First-principles data

* 4H-SiC, Fe<sub>i</sub>, μ<sub>tot</sub>(q = -1) = 1 μB, μ<sub>tot</sub>(q = -2) = 0 μB: DD-r²SCAN (remark: such values missed their lab check) relaxation energy in charge state -1, from the equilibrium geometry of charge state -2 0.35 eV, mean number of phonons emitted (Huang–Rhys factor) on relaxing in charge state -1 from the charge -2 geometry 5.1, effective harmonic phonon energy of the q = -1 potential energy curve in the -1/-2 configuration coordinate diagram 60 meV, relaxation energy in charge state -2, from the equilibrium geometry of charge state -1 0.33 eV, mean number of phonons emitted (Huang–Rhys factor) on relaxing in charge state -2 from the charge -1 geometry 4.8, effective harmonic phonon energy of the q = -2 potential energy curve in the -1/-2 configuration coordinate diagram 59 meV
* H-terminated Si<sub>0.5</sub>Ge<sub>0.5</sub>(001)-(2×1) apart from the reaction site, reaction Si2H6(g) → SiH3* + SiH3* (dissociative adsorption) at the two atoms of one dimer (bare Si and bare Si), cell cross-section 2.46 nm² parallel to the surface: r²SCAN+rVV10 (remark: not checked against measurements; one random arrangement of the alloy) binding energy before reaction (negative if bound) -0.43 eV, energy of the product relative to the separated reactants -2.64 eV
* the reaction Co(tmeda)Cl2* → CoCl2* + tmeda* on Co(0001), tmeda: tetramethylethylenediamine: harmonic transition-state theory on optB88-vdW//rev-vdW-DF2 (remark: the same calculation in rev-vdW-DF2 missed its lab check on barriers; a lower path, on which other bonds change too, may exist; the barrier may be far too high, as the path may not begin at the reactant's lowest pose; it probably has a faster way to split; only an estimate, as no saddle converged) lg(k<sub>rev</sub>/s⁻¹) at 300 °C, site-normalised, unit coverages -1.1, common logarithm of the reaction probability per molecule striking the surface from the gas at 300 °C 0.0
* amorphous InGaZnO<sub>4</sub> bearing 6.9 OH groups per square nanometer, surface O atom (bonded to Ga, and to Zn of the adsorbate; 0.7 Å above the adsorbate-free surface's top heavy atom) beside the adsorbed product of the step O-H* + O-ZnEt* → (O)2Zn* + C2H6 (earlier: ZnEt2 binds at O-H and loses Et as C2H6), coverage 0.86 × 10¹⁴ cm⁻²: r²SCAN on r²SCAN+rVV10 geometries (remark: one small patch, and a learned potential made the glass; the surface is metastable, as it has a lower form; the product may have lower forms) ground-state q<sub>Bader</sub>(O) -1.15 e, q<sub>Bader</sub>(O) with the core hole (hole charge included) -0.70 e
* (10-14)-oriented MnCl<sub>2</sub> surface, reaction Mn(NH3)* + 2 Cl* → Mn vacancy + MnCl2(NH3)(g) at a top Mn atom (originally bonded to 5 Cl), simulation cell with a 1.58 nm² cross-section parallel to the surface: ωB97M-V//r²SCAN+rVV10 (remark: not checked against measurements) energy cost of releasing the etch product from the surface into the gas phase 3.07 eV
* the reaction ScBr3* + AlCl2* → AlBrCl2* + ScBr2* on Al/Sc-terminated Al3Sc(111): optB88-vdW//rev-vdW-DF2 (remark: this method puts whole depositions too far uphill) ΔE of reaction with adsorbates at infinite separation 0.88 eV
* clean GaN(10-10) slab, In atom (in CH3In; bonded to C, and to N and Ga of the surface) of reacted InMe3 (split into CH3In (on Ga and N), CH3 (on N) and CH3 (on Ga)), coverage 1.01 × 10¹⁴ cm⁻²: HSE06 ΔSCF on r²SCAN+rVV10 geometries (remark: not checked against measurements; other products may be lower) In 3d5/2 BE shift (ref. In with 3 C neighbors in InMe3 gas) -0.62 eV
* SiH2I2 adsorbed on amorphous SiO2 with 4.1 Si-CH3 per nm², coverage 0.69 per nm², intact: r²SCAN+rVV10 (remark: not checked against measurements; one small patch, and a learned potential made the glass) binding energy to the surface (negative if bound) -0.52 eV
* NH<sub>2</sub>/NH-terminated amorphous Si<sub>3</sub>N<sub>4</sub> (4.3 NH<sub>2</sub>/nm², 4.3 NH/nm²), tetrakis(dimethylamido)hafnium adsorbed on a full inhibitor layer of 1,2,4-triazole (bound by triazole + NH2* → C2H2N3* + NH3; 3.4 per nm²), less one molecule per cell,, in-plane cell area 1.16 nm², pressure of the gas 10 Pa: transition-state theory on HSE06-D3(BJ)//r²SCAN+rVV10 (remark: not checked against measurements; one patch of a glass that a learned potential made; the slab has a lower form; with estimated vibrations) log10(equilibrium coverage) of the molecularly adsorbed species at 250 °C, as a fraction of sites and with reactions neglected -7.7
* P-4m2 Si<sub>3</sub>Ge with 12.5% P substitution on the Ge sublattice (1.5×10²¹ cm⁻³), ordered alloy, periodic dopants in charge state q = 0, undoped lattice parameters from r2SCAN, w/o SOC: TASK on r²SCAN geometries (remark: the same calculation in HSE06 missed its lab check) calculated bandgap shift of the undoped host with the same number of added electrons and a uniform compensating background -0.044 eV
* bilayer of H-WSTe (Te-W-S from the bottom) on WSe2 in AbA AcA stacking, atomic planes listed from the bottom, A/B/C for anions, layers strained to share one in-plane unit cell: HSE06-D3(BJ) on r²SCAN+rVV10 geometries (remark: not checked against measurements; sensitive to the layer spacing, which this method didn't relax) ΔE relative to AbA BaB stacking 156.92 meV per unit cell
* gas-phase reaction SiI3CH3 → CH3 + SiI3: a collision-limit estimate on ωB97M-V//PBE0-D3(BJ) with Lindemann falloff (remark: not checked against measurements) log10 of the upper limit to the rate constant in s⁻¹ at 300 °C in 100 Pa of N<sub>2</sub> -14.3